Computed values

film of Mo (111) on MoSe2 (0001); r²SCAN+rVV10 (remark: this method failed a lab check: work of separation); interfacial work of separation 1.28 J/m^2
BeS (110)/monoclinic BiVO4 (110) interface; r²SCAN+rVV10 with HSE06 band edges; valence-band offset (film minus the substrate) 0.665 eV; conduction-band offset (film minus the substrate) 1.60 eV
YZn (100) on a BaCO3 (001) substrate, coincidence cell 2; r²SCAN+rVV10 with HSE06 band edges (remark: this method failed a lab check: a barrier's change between two metals on one substrate); Schottky barrier Φn 2.33 eV; Schottky barrier Φp 3.94 eV
Zn2SnO4 (001) [spinel (100)]/SrS (100) interface; r²SCAN+rVV10 with HSE06 band edges; valence-band offset (film minus the substrate) -1.22 eV; conduction-band offset (film minus the substrate) -1.82 eV